Simulation summary

| compound | space group | system | functional | remark | result |
|---|---|---|---|---|---|
| polar orthorhombic hafnium dioxide | Pca2_1 | complex formed by Mg incorporated on the Hf sublattice and a missing O atom, charge +1, spin 1/2, on the O site with 3 Hf at a mean 2.10 Å, about C1 symmetry, nucleus: O with 2 Hf at 2.14 to 2.24 Å and 1 Mg at 2.24 Å, with the most spin | DFT-HSE06 | this charge is never the stable one; the electron may be partly the host's own | net p spin on the atom (in its PAW sphere) 0.672 electrons |
| alpha-quartz silicon(IV) oxide | - | complex formed by C incorporated on the Si sublattice and H at an interstitial site, spin-polarized, total moment 1 μB at charge state 0 and 0 μB at charge state -1, not the lowest-energy structure but a metastable one at charge state 0 | HISS | one charge is never the lowest (negative U) | mass-weighted displacement ΔQ between the charge states (0/-1) 2.49 amu^½ Å; largest displacement of an atom between the charge states (0/-1) 0.55 Å |